compound; space group; case; theory; result
HfPdNi₂Si₄; Pm, no. 6; uniaxial strain ε = -2.4% along [001]; mBEEF; average DOS within approximately ±0.2 eV of the Fermi level 0.377 states/eV per atom
Ni6AlSe2; I4mm; on the lattice of Ni6AlTe2; PBEsol; average DOS within approximately ±0.2 eV of the Fermi level 0.720 states/eV per atom
CoPd₄Ni₂Cu; P4mm, no. 99; (001) in-plane biaxial strain of +2%; LDA; "average DOS within approximately ±0.2 eV of the Fermi level 1.315 states/eV per atom; spin polarisation in the vicinity of the Fermi level -67.98 %; largest single-site spin moment (m_max) 1.918 μ_B"
Y₂Pb; P4/nmm, no. 129; -; r2SCAN; "average DOS within approximately ±0.2 eV of the Fermi level 0.545 states/eV per atom; G_Hill 37.33 GPa; VRH-averaged elastic modulus E 92.02 GPa; elastic constant C11 88.32 GPa; elastic constant C12 41.89 GPa; elastic constant C13 31.62 GPa"